{"formula": "a-InGaZnO₄ at a low density of 5.24 g/cm³", "case": "O atom (of a hydroxyl; neighbours Zn at 1.95 Å (which has 4 O), Zn at 2.07 Å (4 O), In at 2.35 Å (6 O); H at 0.969 Å; 0.97 Å from the defect) at interstitial H (charge +1; as a hydroxyl; nearest metals Zn at 2.4 Å, Zn at 2.5 Å, In at 2.7 Å, Ga at 3.5 Å and In at 3.6 Å), 1 eV smearing, energy calibration from the experimental ZnO peak position", "xc": "r²SCAN with half a core hole", "remark": "such values missed their lab check; a learned potential made the glass", "onset of the O K-edge absorption (where the cross-section reaches 0.25 Mb) [eV]": 534.12, "centroid of the O K-edge absorption (over 528 to 548 eV) [eV]": 539.95, "peak energy of the O K-edge absorption (1st of 3 peaks) [eV]": 538.4, "peak energy of the O K-edge absorption (2nd of 3 peaks) [eV]": 543.4, "peak energy of the O K-edge absorption (3rd of 3 peaks) [eV]": 546.8}